First-principles data

At the r2SCAN+rVV10, for the best-conducting or the mean polarisation level, Ti6C3O4 [R-3m] (wavelength: 633, thickness: 10) shows an energy of the lowest plasmon for the best-conducting or the mean polarisation of 1.71 eV. According to r2SCAN+rVV10, for the best-conducting or the mean polarisation, SrCdBi2 [I4/mmm] (remark: above a zero of ε1 at 1.51 eV that is too damped to count) has an energy of the lowest plasmon for the best-conducting or the mean polarisation of 11.95 eV. According to r2SCAN, for the best-conducting or the mean polarisation, Li5Sr4Mg11P4 [P4/nmm] (remark: above a zero of ε1 at 4.74 eV that is too damped to count) has an energy of the lowest plasmon for the best-conducting or the mean polarisation of 12.63 eV. According to r2SCAN, for the best-conducting or the mean polarisation, Ba2BiPtO6 [Fm-3m] has an energy of the lowest plasmon for the best-conducting or the mean polarisation of 1.27 eV.